Computed values

r2SCAN+rVV10 gives the rubidium tantalum selenide RbTa2Se4 in #12 a Ta-5d N(E_F) per eV per Ta atom of 0.63 and a Se-4p N(E_F) per eV per Se atom of 0.11.

r2SCAN+rVV10 predicts that rock-salt LaSe in Fm-3m has a La-5d N(E_F) per eV per La atom of 0.87, a La-4f N(E_F) per eV per La atom of 0.23 and a Se-4p N(E_F) per eV per Se atom of 0.066.

DFT (r2SCAN) predicts that the Sc-Ni-Pd compound Sc6Ni5Pd in #65 has a Sc-3d N(E_F) per eV per Sc atom of 0.55, a Ni-3d N(E_F) per eV per Ni atom of 0.46 and a Pd-4d N(E_F) per eV per Pd atom of 0.17.

DFT (r2SCAN) gives the La-Y-Au compound LaY5Au4 in #123 a La-5d N(E_F) per eV per La atom of 1.64, a La-4f N(E_F) per eV per La atom of 0.16, an Y-4d N(E_F) per eV per Y atom of 0.76 and an Au-5d N(E_F) per eV per Au atom of 0.079.

DFT (r2SCAN) gives the V-Ru-Ir-Pt compound VRuIrPt in #47 a V-3d N(E_F) per eV per V atom of 0.50, a Ru-4d N(E_F) per eV per Ru atom of 0.54, an Ir-5d N(E_F) per eV per Ir atom of 0.38 and a Pt-5d N(E_F) per eV per Pt atom of 0.18.

DFT (r2SCAN) gives the Au-Zn-Sn compound Au2Zn2Sn in #139 an Au-5d N(E_F) per eV per Au atom of 0.064, a Zn-3d N(E_F) per eV per Zn atom of 0.005, a Sn-5s N(E_F) per eV per Sn atom of 0.058 and a Sn-5p N(E_F) per eV per Sn atom of 0.52.

r2SCAN+U+rVV10 gives the silver vanadium bromide AgV2Br6 in #162 an Ag-4d N(E_F) per eV per Ag atom of 0.054, a V-3d N(E_F) per eV per V atom of 1.49 and a Br-4p N(E_F) per eV per Br atom of 0.11.

DFT (r2SCAN) gives IrPd3 in I4/mmm an Ir-5d N(E_F) per eV per Ir atom of 2.57 and a Pd-4d N(E_F) per eV per Pd atom of 1.02.

DFT (r2SCAN) gives the Zr-Ni-Zn compound Zr2Ni6Zn in #12 a Zr-4d N(E_F) per eV per Zr atom of 0.70, a Ni-3d N(E_F) per eV per Ni atom of 0.51 and a Zn-3d N(E_F) per eV per Zn atom of 0.018.

r2SCAN+rVV10 predicts that RbMnP2Se7 in #1 has a Mn-3d N(E_F) per eV per Mn atom of 0.30, a P-3p N(E_F) per eV per P atom of 0.012 and a Se-4p N(E_F) per eV per Se atom of 0.13.

DFT (r2SCAN) gives the Mg-Rh-Zn-Ga compound MgRh4Zn2Ga in #123 a Rh-4d N(E_F) per eV per Rh atom of 0.52, a Zn-3d N(E_F) per eV per Zn atom of 0.018, a Ga-4s N(E_F) per eV per Ga atom of 0.039 and a Ga-4p N(E_F) per eV per Ga atom of 0.20.

r2SCAN+rVV10 gives C28H26FeN4O18 in #2 a N-2p N(E_F) per eV per N atom of 0.22, a H-1s N(E_F) per eV per H atom of 0.001, a Fe-3d N(E_F) per eV per Fe atom of 4.76, a C-2p N(E_F) per eV per C atom of 0.094 and an O-2p N(E_F) per eV per O atom of 0.021.

DFT (r2SCAN) predicts that the Y-Pd-Ga compound Y2Pd5Ga in #107 has an Y-4d N(E_F) per eV per Y atom of 0.27, a Pd-4d N(E_F) per eV per Pd atom of 0.13, a Ga-4s N(E_F) per eV per Ga atom of 0.088 and a Ga-4p N(E_F) per eV per Ga atom of 0.47.

DFT (r2SCAN) gives the yttrium hafnium aluminum nitride Y2Hf4Al3N3 in #15 an Y-4d N(E_F) per eV per Y atom of 0.63, a Hf-5d N(E_F) per eV per Hf atom of 0.53, an Al-3p N(E_F) per eV per Al atom of 0.15 and a N-2p N(E_F) per eV per N atom of 0.069.

DFT (r2SCAN) gives the La-Ru-Sn compound LaRuSn2 in #11 a La-5d N(E_F) per eV per La atom of 0.37, a La-4f N(E_F) per eV per La atom of 0.076, a Ru-4d N(E_F) per eV per Ru atom of 0.43, a Sn-5s N(E_F) per eV per Sn atom of 0.025 and a Sn-5p N(E_F) per eV per Sn atom of 0.18.

r2SCAN+rVV10 predicts that ZrTeSe in C2/m has a Zr-4d N(E_F) per eV per Zr atom of 0.085, a Te-5s N(E_F) per eV per Te atom of 0.001, a Te-5p N(E_F) per eV per Te atom of 0.016 and a Se-4p N(E_F) per eV per Se atom of 0.013.

DFT (r2SCAN) predicts that RhGaSn3 in C2/m has a Rh-4d N(E_F) per eV per Rh atom of 0.27, a Ga-4s N(E_F) per eV per Ga atom of 0.085, a Ga-4p N(E_F) per eV per Ga atom of 0.22, a Sn-5s N(E_F) per eV per Sn atom of 0.057 and a Sn-5p N(E_F) per eV per Sn atom of 0.30.

DFT (r2SCAN) predicts that the nickel palladium sulfide NiPd2S2 in #72 has a Ni-3d N(E_F) per eV per Ni atom of 0.86, a Pd-4d N(E_F) per eV per Pd atom of 0.51 and a S-3p N(E_F) per eV per S atom of 0.53.

r2SCAN+rVV10 gives the lanthanum indium bismuth oxide La4InBiO in #63 a La-5d N(E_F) per eV per La atom of 0.86, a La-4f N(E_F) per eV per La atom of 0.11, an In-5s N(E_F) per eV per In atom of 0.017, an In-5p N(E_F) per eV per In atom of 0.58, a Bi-6s N(E_F) per eV per Bi atom of 0.007 and a Bi-6p N(E_F) per eV per Bi atom of 0.084.

DFT (r2SCAN) gives the nickel palladium selenide NiPd4Se8 in #166 a Ni-3d N(E_F) per eV per Ni atom of 0.17, a Pd-4d N(E_F) per eV per Pd atom of 0.20 and a Se-4p N(E_F) per eV per Se atom of 0.22.

DFT (r2SCAN) predicts that the V-Cr-Mn compound V6CrMn in #38 has a V-3d N(E_F) per eV per V atom of 0.82, a Cr-3d N(E_F) per eV per Cr atom of 0.56 and a Mn-3d N(E_F) per eV per Mn atom of 0.45.

DFT (r2SCAN) predicts that the V-Fe compound V5Fe2 in #12 has a V-3d N(E_F) per eV per V atom of 0.71 and a Fe-3d N(E_F) per eV per Fe atom of 0.34.

DFT (r2SCAN) gives Ba8RhPt2Au in P2/m a Ba-5d N(E_F) per eV per Ba atom of 0.33, a Rh-4d N(E_F) per eV per Rh atom of 0.087, a Pt-5d N(E_F) per eV per Pt atom of 0.035 and an Au-5d N(E_F) per eV per Au atom of 0.010.

DFT (r2SCAN) predicts that the Mn-Pt-Zn compound MnPt2Zn6 in #12 has a Mn-3d N(E_F) per eV per Mn atom of 0.26, a Pt-5d N(E_F) per eV per Pt atom of 0.18 and a Zn-3d N(E_F) per eV per Zn atom of 0.006.

DFT (r2SCAN) gives the Ag-Au-Sn compound AgAuSn2 in #160 an Ag-4d N(E_F) per eV per Ag atom of 0.051, an Au-5d N(E_F) per eV per Au atom of 0.094, a Sn-5s N(E_F) per eV per Sn atom of 0.087 and a Sn-5p N(E_F) per eV per Sn atom of 0.46.

DFT (r2SCAN) gives the barium lanthanum copper oxide BaLaCu2O5 in #123 a Ba-5d N(E_F) per eV per Ba atom of 0.004, a La-5d N(E_F) per eV per La atom of 0.003, a La-4f N(E_F) per eV per La atom of 0.004, a Cu-3d N(E_F) per eV per Cu atom of 0.11 and an O-2p N(E_F) per eV per O atom of 0.061.

DFT (r2SCAN) predicts that the Y-Co-Ga compound Y2CoGa in #38 has an Y-4d N(E_F) per eV per Y atom of 0.84, a Co-3d N(E_F) per eV per Co atom of 0.93, a Ga-4s N(E_F) per eV per Ga atom of 0.018 and a Ga-4p N(E_F) per eV per Ga atom of 0.78.

r2SCAN+U predicts that the strontium cobalt hafnium oxide Sr2CoHfO6 in #123 has a Sr-4d N(E_F) per eV per Sr atom of 0.001, a Co-3d N(E_F) per eV per Co atom of 0.15, a Hf-5d N(E_F) per eV per Hf atom of 0.013 and an O-2p N(E_F) per eV per O atom of 0.092.

r2SCAN+rVV10 predicts that the barium aluminum oxide Ba3AlO in #221 has a Ba-5d N(E_F) per eV per Ba atom of 0.56, an Al-3p N(E_F) per eV per Al atom of 1.52 and an O-2p N(E_F) per eV per O atom of 0.007.

r2SCAN+rVV10 gives the actinium palladium scandium telluride AcPdScTe3 in #11 a Pd-4d N(E_F) per eV per Pd atom of 0.054, a Sc-3d N(E_F) per eV per Sc atom of 0.068, an Ac-6d N(E_F) per eV per Ac atom of 0.046, an Ac-5f N(E_F) per eV per Ac atom of 0.008, a Te-5s N(E_F) per eV per Te atom of 0.001 and a Te-5p N(E_F) per eV per Te atom of 0.025.

DFT (r2SCAN) gives FeB-type ThSi a Th-6d N(E_F) per eV per Th atom of 0.56, a Th-5f N(E_F) per eV per Th atom of 0.23 and a Si-3p N(E_F) per eV per Si atom of 0.21.

DFT (r2SCAN) predicts that Y3Ag2Au in P-3m1 has an Y-4d N(E_F) per eV per Y atom of 0.77, an Ag-4d N(E_F) per eV per Ag atom of 0.052 and an Au-5d N(E_F) per eV per Au atom of 0.092.